Simulation summary

[DFT-r2SCAN] cubic AuCo3N (space group Pm-3m), Ga_Au center, on 1 of 8 sublattice sites: density of states within about 0.4 eV of the Fermi level = 0.557 states/eV per atom, spin polarisation near the Fermi level = -66.11 %, net spin moment of the cell = 38.69 μB, largest spin moment on one atom = 1.600 μB
[WC] rhombohedral Al3Hf2Rh (space group R-3m), Ni_Rh center, on 1 of 4 sublattice sites: density of states within about 0.4 eV of the Fermi level = 0.773 states/eV per atom